Computed values

* hexagonal ZnO(0001)A/benitoite-type BaTiSi₃O₉(0001) interface: r²SCAN+rVV10 with HSE06 band edges valence-band edge of ZnO above that of BaTiSi₃O₉ 1.20 eV, conduction-band edge of ZnO above that of BaTiSi₃O₉ -1.34 eV
* tetragonal TmOI(001)/hexagonal ZnO(112̄0) interface: r²SCAN+rVV10 with HSE06 band edges (remark: 4f levels left out) valence-band edge of TmOI above that of ZnO -0.321 eV, conduction-band edge of TmOI above that of ZnO 1.17 eV